DFT results

A neutral vacant Zr site (site 2 of 2) in Zr₂Ta₂WC₅ (Cm) (30 atoms per supercell) was studied in r²SCAN+rVV10, where its near-Fermi-level density of states (DOS, window half-width ≈ 0.4 eV) equals 0.238 states/eV per atom. Zr₆Al₂P (P6̄2m) was studied in PBEsol, where its heat of formation equals -0.6 eV/atom. Within BEEF-vdW, the (110) surface of Y₅PtTe₄ (I4/mmm) (8.9 Å thin film) is found to have a near-Fermi-level density of states (DOS, window half-width ≈ 0.2 eV) of 0.739 states/eV per atom. Ta7MoSi4 (Imma) (far pair) was studied in HSE12s (remark: doubtful: it includes the strain energy of another functional's geometry), where its pair association energy (negative favors association) equals 0.005 eV.